Computed values

a dielectric-dependent hybrid + SOC predicts that β-AlGaO3/β-Al1.25Ga0.75O3 on β-Al0.5Ga1.5O3(−201) (remark: this method failed a lab check: barrier for holes) has a hole barrier from β-AlGaO3 into β-Al1.25Ga0.75O3 of 0.0894 eV. a dielectric-dependent hybrid + SOC predicts that β-Al0.25In0.5Ga1.25O3/β-Al0.75In0.5Ga0.75O3 on β-Al0.25In0.5Ga1.25O3(001) (remark: this method failed a lab check: barrier for holes) has a hole barrier from β-Al0.25In0.5Ga1.25O3 into β-Al0.75In0.5Ga0.75O3 of 0.125 eV. HSE06 + SOC gives Hg0.5Cd0.5S/InP on InP(110) a hole barrier from Hg0.5Cd0.5S into InP of -0.413 eV, a calculated bandgap of Hg0.5Cd0.5S of 1.16 eV and a calculated bandgap of InP of 1.38 eV. HSE06 + SOC gives the Ga0.8125Al0.1875N/In0.1875Al0.125Ga0.6875N heterojunction, strained to Ga0.8125Al0.1875N (10−10) (remark: this method failed a lab check: barrier for holes) a hole barrier from Ga0.8125Al0.1875N into In0.1875Al0.125Ga0.6875N of -0.243 eV. HSE06 + SOC gives the Ga0.8125Al0.1875N/Ga0.5625Al0.4375N heterojunction, strained to Ga0.8125Al0.1875N (10−10) (remark: this method failed a lab check: barrier for holes) a hole barrier from Ga0.8125Al0.1875N into Ga0.5625Al0.4375N of 0.170 eV. a dielectric-dependent hybrid + SOC gives β-Al0.5Ga1.5O3/β-AlGaO3 on β-Al0.5Ga1.5O3(001) (remark: this method failed a lab check: barrier for holes) a hole barrier from β-Al0.5Ga1.5O3 into β-AlGaO3 of 0.131 eV. HSE06 + SOC gives InAs0.75P0.0625Sb0.1875/ZnTe on ZnTe(110) a hole barrier from InAs0.75P0.0625Sb0.1875 into ZnTe of 0.342 eV, a calculated bandgap of InAs0.75P0.0625Sb0.1875 of 0.185 eV and a calculated bandgap of ZnTe of 1.99 eV. HSE06 + SOC gives the Mg0.375Cd0.125Zn0.5O/Zn0.875Cd0.125O heterojunction, strained to GaN (10−10) (remark: this method failed a lab check: barrier for holes) a hole barrier from Mg0.375Cd0.125Zn0.5O into Zn0.875Cd0.125O of -0.411 eV.